Calculated properties

The recoil ejection of MoCl2 from the surface of MoS2 monolayer with S partially exchanged for Cl (2.9 × 10¹⁴ cm⁻²) (MoCl2 (bridging ligands included) given a 13.12 eV kick normal to and out of the surface, 4 Mo-S and 4 Cl-Mo bonds to the surface, Mo lying 1.90 Å below the top atom, 1.40 nm² lateral cell, 0 K, one MD run) was studied in r2SCAN molecular dynamics, where its instantaneous restoring force experienced by the MoCl2 moiety at time 14.8 fs equals 7.73 eV/Å, its instantaneous restoring force experienced by the MoCl2 moiety at time 30.71 fs equals 5.44 eV/Å, its instantaneous restoring force experienced by the MoCl2 moiety at time 49.44 fs equals 2.15 eV/Å, its instantaneous restoring force experienced by the MoCl2 moiety at time 72.46 fs equals 1.79 eV/Å, its instantaneous restoring force experienced by the MoCl2 moiety at time 97.45 fs equals 2.10 eV/Å and its instantaneous restoring force experienced by the MoCl2 moiety at time 125.57 fs equals 1.69 eV/Å.